At the r²SCAN level, Ba2CePtO6 (Fm-3m) shows an O NQR frequency ν_NQR (highest line) of 1.81 MHz.

According to r²SCAN, LiCa4B3N6 (Im-3m) has a N NQR frequency ν_NQR (highest line) of 0.504 MHz.

According to r²SCAN+rVV10, Cs2NaLuI6 (Fm-3m) has an I NQR frequency ν_NQR (highest line) of 81.2 MHz.

At the r²SCAN+rVV10 level, Rb2NaInCl6 (Fm-3m) shows a Cl NQR frequency ν_NQR (highest line) of 10.7 MHz.

At the r²SCAN level, CaAg6O8 (Fm-3m) shows an O NQR frequency ν_NQR (highest line) of 2.71 MHz.

According to r²SCAN, K2LaReO6 (Fm-3m) has an O NQR frequency ν_NQR (highest line) of 0.230 MHz.

At the r²SCAN level, NaMgCoH6 (F-43m) shows a H NQR frequency ν_NQR (highest line) of 0.054 MHz.

According to r²SCAN+rVV10, Cs2PbZnBr6 (Fm-3m) has a Br NQR frequency ν_NQR (highest line) of 93.5 MHz.

According to r²SCAN, RbSrIrH6 (F-43m) has a H NQR frequency ν_NQR (highest line) of 0.061 MHz.

At the r²SCAN+U+rVV10 level, Cs2KMoCl6 (Fm-3m) shows a Cl NQR frequency ν_NQR (highest line) of 9.68 MHz.

According to r²SCAN, BaZr2As2O (P4/mmm) has an O NQR frequency ν_NQR (highest line) of 0.346 MHz.

At the r²SCAN+rVV10 level, Rb2CuScCl6 (Fm-3m) shows a Cl NQR frequency ν_NQR (highest line) of 7.91 MHz.

At the r²SCAN level, Ba2ZrSnO6 (Fm-3m) shows an O NQR frequency ν_NQR (highest line) of 0.897 MHz.

According to r²SCAN, Tl2UZrO6 (Fm-3m) has an O NQR frequency ν_NQR (highest line) of 0.270 MHz.

According to r²SCAN, Ba2MgAl (Cmcm) has an Al NQR frequency ν_NQR (highest line) of 0.556 MHz.